First-principles data

formula & system & method & remark & net charge on N from ground-state IAO population analysis [e] \\
\hline
SiO$_2$ film on Si$_3$N$_4$ & N atom (bonded to 3 Si at 1.85 to 1.87 Å and 1 Se at 1.93 Å; bonded to the added Se; 3.4 Å into the amorphous Si3N4 from the interface) at an N dangling bond (backed by two Si) with Se in place of the N (charge +2; 5.3 Å into the amorphous Si3N4 from the interface) in a stack & HSE06 & one small model of the interface & -0.94 \\
amorphous HfO$_2$/amorphous InGa$_3$Zn$_2$O$_8$ heterostructure & added N atom (bonded to 2 O at 1.26 to 1.37 Å and 1 Hf at 2.17 Å; 0.3 Å into the amorphous HfO2 from the interface) at an O vacancy with added N (charge +4; spin moment 1 μB; 0.3 Å into the amorphous HfO2 from the interface) in a stack & HSE06 & one small model of the interface; includes a wider rearrangement of the stack; atoms move off their sites & 0.12 \\